With RPBE//rev-vdW-DF2, we obtain for CCHCHCHCHC* dissociation to CCHCHCCHC* and H* on Mo/Si-terminated t-MoSi₂(110) (remark: not checked against measurements) a reaction energy (each species adsorbed separately) of 0.19 eV.
With hybrid DFT (HSE06), we obtain for a Si vacancy with added 2 H near the interface of pseudomorphic Si0.75Ge0.25 on Si(001) (3.4 Å into the Si0.75Ge0.25 from interface 1) (remark: one site in one model; not checked against measurements) a passivation reaction energy (negative if exothermic) exchanging atoms with H2 molecules (Fermi level at mid-gap of Si0.75Ge0.25) of -1.34 eV.
With rev-vdW-DF2//r2SCAN+rVV10, we obtain for the reaction O-H* + O-AlCl2* → (O)2AlCl* + HCl (later ligand exchange; following O-H* + AlCl3 → O-AlCl2* + HCl; the grafted Al is bonded to one O and two OH of the surface) on amorphous Ta₂O₅ with 4.7 OH/nm² (1.27 nm² cell) (remark: not checked against measurements; one patch of a glass that a learned potential made) a reaction energy (to the separated products) of 1.27 eV, a reaction energy (to the adsorbed products, before desorption) of 0.99 eV and a desorption energy of the gaseous product of 0.28 eV.
With ωB97X-D3(BJ), we obtain for the transition state for the gas-phase protolysis reaction Ta(CH₃)₂(OH)Cl₂ + H₂O → Ta(CH₃)(OH)₂Cl₂ + CH₄ (singlet path) a H-C distance (forming bond) of 1.42 Å and a H-C Mayer bond order (forming bond) of 0.39.
Calculations on the reaction F* + H* → HF(g) (recombinative desorption) at facing atoms of two dimer rows (Si-F and Ge-H) on otherwise H-terminated Si(001)-(2×1) (2.36 nm² cell) with r2SCAN+rVV10 yield a F-H distance at the transition state (a bond that the reaction forms) of 1.07 Å, a Ge-H distance at the transition state (a bond that the reaction breaks) of 2.17 Å and a Si-F distance at the transition state (a bond that the reaction breaks) of 2.08 Å.
Calculations on molybdenum impurity atoms dissolved in PtAl₂ (platinum dialuminide) (Fm3̄m, #225) (rich limits set by the pure elements or spontaneous vacancies, ignoring other compounds) with PBEsol on r2SCAN geometries (remark: the same calculation in r2SCAN missed its lab check) yield an equilibrium activation energy of diffusion by Al vacancies, from its most stable site (Pt-rich) of 2.64 eV and an equilibrium activation energy of diffusion by Al vacancies, from its most stable site (Al-rich) of 4.48 eV.
With PBEsol on HSE06 geometries, we obtain for the Al_Hf–Cuᵢ pair in baddeleyite-type hafnium(IV) oxide (charge +1, spin 1/2, about C1 symmetry, nucleus: Al with 5 O at 1.79 to 2.13 Å and 1 Cu at 2.49 Å, part of the defect, 2.49 Å from the atom with the most spin) (remark: the isotropic part lacks core polarization) an isotropic ²⁷Al hyperfine coupling a of -6.21 MHz and an axial ²⁷Al hyperfine coupling b (A∥ = a + 2b) of 0.66 MHz.
Calculations on H₂O₂ oxidation of the Si-Si bond in SiH₃-SiH₃, a cluster model of silicon, in water (2 further explicit waters, etchant at 1 mol/L, an alternative to the lowest path found, multistep oxidation) with DLPNO-CCSD(T)/CBS//B3LYP-D4 plus ωB97M-V/SMD solvation (remark: this method missed its lab check; a structure keeps a stray imaginary mode) yield a Gibbs energy barrier at 25 °C (largest rise from the reactants or any minimum reached first) of 129.7 kJ/mol.
Calculations on a surface O atom (bonded to 2 Sn, and to In of the adsorbate; 0.7 Å below the adsorbate-free surface's top heavy atom) beside the adsorbed product of the step O-H* + InMe3 → O-InMe2* + CH4 on rutile SnO₂(110) hydroxylated to 4.7 terminal OH and 4.7 bridging OH per nm² (coverage 0.78 per nm²) with r2SCAN on r2SCAN+rVV10 geometries (remark: the product may have lower forms) yield a Bader charge of O (ground state) of -1.28 e and a Bader charge of O (with the core hole, counting its charge) of -0.79 e.
With binary-encounter-Bethe (BEB) theory on G0W0 levels//ωB97X-D3(BJ), we obtain for gaseous ScCl2(NHMe) (name: dichloro(methylamido)scandium) (remark: not checked against measurements) a total electron-impact ionization cross section at 70 eV of 16.2 Å², a total electron-impact ionization cross section at 100 eV of 15.6 Å², a total electron-impact ionization cross section at 200 eV of 12.2 Å², a total electron-impact ionization cross section at 500 eV of 7.11 Å² and a total electron-impact ionization cross section at 1000 eV of 4.29 Å².
Calculations on an ordered monolayer of the alcohol C10H5F17O (R-OH → RO* + ½ H2, R = 1H,1H,2H,2H-perfluorodecyl) on pristine W(110) (3.54 molecules per nm², 1 per cell) with rev-vdW-DF2 (remark: this kind of calculation missed its lab check; such changes were mostly too negative) yield a change in work function on coating of -0.05 eV.
With B2GP-PLYP-D3(BJ)//ωB97X-D3(BJ), we obtain for the gas-phase ion-pair formation e⁻ + Si(OMe)3(Me-amd) → Si(OMe)2(Me-amd)⁺ + OCH3⁻ + e⁻ (Me-amd: N,N'-dimethylacetamidinato) (remark: not checked against measurements) a thermochemical threshold energy at 0 K of 7.47 eV.
With B3LYP-D4/C-PCM, we obtain for the aqueous Ti(OH)₃-OTi(OH)₃ + HF reaction (Ti–O cleavage, TiO₂ cluster model) (1 further explicit water, etchant at 1 mol/L, a path on which the metal first binds the new group) (remark: this method missed its lab check; the metal has fewer neighbors than in many solids, so may react far more easily than its film; the metal may hold too few waters; ωB97M-V's barriers on metals are below measured ones; forms with a further bridge, which can be much lower, were left out) a Gibbs energy rise at 25 °C (between the two points that set ωB97M-V's barrier) of 48.8 kJ/mol.
Calculations on lead-doped Si₃Ge (P-4m2) with [Pb_Si] = 1.5×10²¹ cm⁻³ (4.17% of that sublattice) (ordered alloy, periodic array of neutral dopants, site beside 2 Si and 2 Ge, at the undoped r2SCAN lattice, site symmetry mm2, no spin-orbit coupling) with HSE06 on r2SCAN geometries (remark: not checked against measurements; another form is close in energy, and other methods may prefer it) yield a shift on doping of the lowest level into which the valence band edge splits of 0.093 eV, a spectral weight of the lowest level into which the valence band edge splits of 46 %, a shift on doping of the second-lowest level into which the valence band edge splits of 0.135 eV and a spectral weight of the second-lowest level into which the valence band edge splits of 45 %.
Calculations on the S_Si defect in 4H-carborundum (4H polytype, charge -1, spin 1/2, on the quasi-cubic site of Si, about Cs symmetry, nucleus: C with 4 Si at 1.88 to 1.89 Å, 2.96 Å from the atom with the most spin, mean of 2 alike) with DD-PBE0 on HSE06 geometries yield an isotropic ¹³C hyperfine coupling a of 20.7 MHz, an axial ¹³C hyperfine coupling b (A∥ = a + 2b) of 0.30 MHz and a net spin on the atom (in its Voronoi cell) of 0.012 electrons.
Calculations on initially bare amorphous Al2O3, after replacing 14.4 O per nm² by S (1.11 nm² cell) with r2SCAN+rVV10 (remark: a rebuilt layer, which a real surface needn't reach; one patch of a glass that a learned potential made; the slab may be too thin) yield a mean Bader charge before the modification (surface Al bonded to 1 S of the added atoms) of 2.59 e, a mean Bader charge after the modification (surface Al bonded to 1 S of the added atoms) of 2.55 e, a mean length of the intact back bonds to O before the modification (surface Al bonded to 1 S of the added atoms) of 1.835 Å and a mean length of the intact back bonds to O after the modification (surface Al bonded to 1 S of the added atoms) of 1.847 Å.
Calculations on a Si atom (in H6NSi3; bonded to 2 H and N, and to N of the surface; Si-N 1.72 Å, Si-surface N 1.69 Å) of reacted trisilylamine (split into H6NSi3 (on N and Si) and 3 × H (on Si)) on pristine β-Si₃N₄(0001) (coverage 0.67 per nm²) with PBEsol ΔSCF on r2SCAN+rVV10 geometries (remark: its lab check passed, but had no case like this; the surface is metastable, as it has a lower form; other products may be lower) yield a core-level Si 2p3/2 binding energy (from the vacuum level of the adsorbate-free surface, calibrated to one measured line) of 107.74 eV and a core-level Si 2p3/2 binding-energy shift (relative to the substrate's own line) of 1.01 eV.
Calculations on a single Nb adatom on the Pd(111) surface with RPBE (remark: the same calculation in r2SCAN+rVV10 missed its lab check on barriers; the program warned about an electronic state; the slab's magnetism may be an artefact) yield a hopping diffusion barrier in the easiest direction of 0.067 eV.
With r2SCAN+rVV10, we obtain for a free-standing (101̄0) film of hexagonal La₂O₃, space group P-3m1, 8 cation layers thick (indexed on a 3.9 × 3.9 × 6.1 Å cell, bare) (remark: this method missed its lab check) a change from the bulk in the spacing between cation layers 7 and 8 (counted from the face with the higher vacuum level) of -1.6 %.
With PBEsol on HSE06 geometries, we obtain for the Y_Ge–Y_Ge pair in alpha-quartz germanium(IV) oxide (P3₁21, #152) (charge -1, spin 1/2, about C1 symmetry) (remark: this charge is never the stable one) a net spin on all the Ge atoms of -0.02 electrons, a net spin on all the O atoms of 1.01 electrons and a net spin on all the Y atoms of 0.00 electrons.
With r2SCAN+rVV10//rev-vdW-DF2, we obtain for HfNBr₃* dissociation to HfNBr₂* + Br* on the HfN(100) surface exposing both Hf and N (remark: the same calculation in rev-vdW-DF2 missed its lab check) an activation barrier from the adsorbed reactant of 0.53 eV.
Calculations on Zn at the Σ11 (332)[1-10] symmetric tilt grain boundary in fcc Cu (0.83 solute atoms per nm²) with DFT-PBEsol (remark: the same calculation in r2SCAN missed its lab check) yield a segregation energy from its most stable site in bulk Cu (negative if bound) (most stable site) of -0.14 eV.
With HISS, we obtain for the oxygen-vacancy–hydrogen complex near the interface of o-Hf₀.₅Zr₀.₅O₂(100) grown on a-SiO₂ (3.0 Å into the orthorhombic Hf0.5Zr0.5O2 from interface 1) (remark: one site in one model; a metastable level in HSE06; the passivant doesn't stay bonded at the defect; a nearby site is lower; a lower state of another sort isn't counted; the same calculation in HSE06 missed its lab check) a transition level above valence band of orthorhombic Hf0.5Zr0.5O2 (+2/+1) of 1.90 eV.
With hybrid DFT (HSE06), we obtain for the Tc_C defect in cubic diamond (carbon) (charge 0, spin 1/2, about D2d symmetry, nucleus: C with 4 C at 1.52 to 1.55 Å, 3.92 Å from the atom with the most spin, mean of 4 alike) an isotropic ¹³C hyperfine coupling a of 3.60 MHz, an axial ¹³C hyperfine coupling b (A∥ = a + 2b) of 0.72 MHz, a net spin on the atom (in its Voronoi cell) of 0.004 electrons, a net s spin on the atom (in its PAW sphere) of 0.001 electrons and a net p spin on the atom (in its PAW sphere) of 0.002 electrons.